Simulation summary

- Pb2GaVO6 (P4/mmm): DFT (PBE) formation energy -1.65 eV per atom
- Nb4CN2 (I4/mmm), +1.5% equibiaxial strain in (001), other strain components zero: DFT (PBE) density of states within about 0.2 eV of the Fermi level 0.482 states/eV per atom, energy relative to the unstrained cell 10.73 meV/atom, mean in-plane stress, positive in tension 9.246 GPa